| Compound | System | Method | Result |
|---|---|---|---|
| GaN | Li atom occupying a Ga lattice site (Li_Ga), charge state -2 | HSE | radial distance R of the 3 nearest N atoms from Li 2.02 angstrom; Li–N stretching force constant for the 3 nearest N neighbors 1.9 eV/Å²; interatomic distance r(Li–N) to the 4th closest N atom 2.05 angstrom; k_stretch(Li–N) for the 4th nearest N 1.6 eV/Å² |
| AlN | interstitial Li (Liᵢ), charge state +1 | GGA-PBEsol | radial distance R of the 3 nearest N atoms from Li 1.93 angstrom; Li–N stretching force constant for the 3 nearest N neighbors 2.6 eV/Å²; radial distance R of the 3 nearest Al atoms from Li 2.23 angstrom; Li–Al stretching force constant for the 3 nearest Al neighbors 5.4 eV/Å²; lithium–aluminum separation for the 4th to 6th closest neighbouring aluminum atoms 2.36 angstrom; radial spring constant between lithium and the 4th to 6th closest aluminum atoms 3.9 eV/Å² |
| zinc-blende BN | interstitial Li (Liᵢ), charge state +1 | GGA-PBEsol | radial distance R of the 4 nearest N atoms from Li 1.62 angstrom; Li–N stretching force constant for the 4 nearest N neighbors 15.0 eV/Å²; radial distance R of the 6 nearest B atoms from Li 1.89 angstrom; Li–B stretching force constant for the 6 nearest B neighbors 6.9 eV/Å² |